When CuCaF6 in R-3m is calculated with r2SCAN, the ρλ along the worst axis is 47.0 ×10⁻¹⁶ Ω m² and the transport spin polarisation is 100 %.
We ran r2SCAN on Pd3NiCa2 in R-3m and found that its ρλ along the worst axis is 17.4 ×10⁻¹⁶ Ω m² and its transport spin polarisation is 0.0 %.
We ran r2SCAN on NbCuZnAl in Pmmm and found that its ρλ along the worst axis is 18.9 ×10⁻¹⁶ Ω m².
We ran r2SCAN on SnMgSc6 in P4/mmm and found that its ρλ along the worst axis is 28.4 ×10⁻¹⁶ Ω m² and its transport spin polarisation is -3 %.
We ran r2SCAN on Cu3MgSc4 in Pmmm and found that its ρλ along the worst axis is 15.5 ×10⁻¹⁶ Ω m².
When Pd4FeTi in Cmmm is calculated with r2SCAN, the ρλ along the worst axis is 19.9 ×10⁻¹⁶ Ω m² and the transport spin polarisation is -12 %.
We ran r2SCAN on Y2NS in P63/mmc and found that its ρλ along the worst axis is 57.0 ×10⁻¹⁶ Ω m².
We ran r2SCAN on Ir6TaSc5 in Immm and found that its ρλ along the worst axis is 54.9 ×10⁻¹⁶ Ω m².
We ran r2SCAN on Rh3HfSc2 in P4/mmm and found that its ρλ along the worst axis is 10.6 ×10⁻¹⁶ Ω m².
We ran r2SCAN on Hf2BiAs in R3m and found that its ρλ along the worst axis is 287 ×10⁻¹⁶ Ω m².
When Ag2Mg5Ca in Immm is calculated with r2SCAN, the ρλ along the worst axis is 13.0 ×10⁻¹⁶ Ω m².
We ran r2SCAN on VTi2B4 in Immm and found that its ρλ along the worst axis is 17.9 ×10⁻¹⁶ Ω m².
We ran r2SCAN+rVV10 on Bi3Y8AsTe4 in R-3m and found that its ρλ along the worst axis is 24.7 ×10⁻¹⁶ Ω m².
When Sc2ZrZn8 in Immm is calculated with r2SCAN, the ρλ along the worst axis is 22.6 ×10⁻¹⁶ Ω m².
When La2Pt3AuZn4 in P-4m2 is calculated with r2SCAN, the ρλ along the worst axis is 26.5 ×10⁻¹⁶ Ω m².
When AlAu2Sc2 in P4/mbm is calculated with r2SCAN, the ρλ along the worst axis is 21.2 ×10⁻¹⁶ Ω m².
We ran r2SCAN on Hf5B6 in Cmmm and found that its ρλ along the worst axis is 32.6 ×10⁻¹⁶ Ω m².
We ran r2SCAN on LaRuRhB2 in F222 and found that its ρλ along the worst axis is 34.7 ×10⁻¹⁶ Ω m².
When AlZn2Rh4Zr in P4/mmm is calculated with r2SCAN, the ρλ along the worst axis is 21.1 ×10⁻¹⁶ Ω m².
We ran r2SCAN on TaNiVS4 in Imma and found that its ρλ along the worst axis is 62.7 ×10⁻¹⁶ Ω m² and its transport spin polarisation is 1 %.
We ran r2SCAN on Al2ZnLa3 in P4/mmm and found that its ρλ along the worst axis is 24.4 ×10⁻¹⁶ Ω m².
When Zn4Ag8Ca in I4/mmm is calculated with r2SCAN, the ρλ along the worst axis is 12.2 ×10⁻¹⁶ Ω m².
We ran r2SCAN on PdMgLaSi2 in I-4m2 and found that its ρλ along the worst axis is 23.6 ×10⁻¹⁶ Ω m².
When RhNiB in Fdd2 is calculated with r2SCAN, the ρλ along the worst axis is 18.6 ×10⁻¹⁶ Ω m².